{"formula": "hexagonal vanadium diphosphide (VP2)", "sg": "P6/mmm, hexagonal", "xc": "GGA-PBEsol", "DOS near EF (about ±0.2 eV) [states/eV per atom]": 0.837, "Fermi velocity averaged over the Fermi surface [10⁵ m/s]": 4.733}